crystal	space group	system	functional	remark	calculated direct band gap [eV]
Cs2Se	#225	-	GAM	-	1.720
Mg3Te2S	#9	(001)-plane biaxial strain: +1.5%, cell clamped out of plane	PBEsol	-	2.057
NaO	P42/mnm	-	WC	-	2.284
Pb2AgBr5	#15	at 0.5 GPa	r2SCAN	-	2.364
Ag2Al2Se3Te	C2	-2% biaxial strain in the (001) plane	MN15	-	3.564
ZrLiCsF6	#149	-	MS-PBEl	-	7.379
Cu2SnS3	Imm2	+2% biaxial strain in the (001) plane, other dimensions held	HSE06	doubtful	0.522
Mg2HgSeTe2	Cm	on the lattice of Cd2HgSeTe2	HSE12s	-	1.778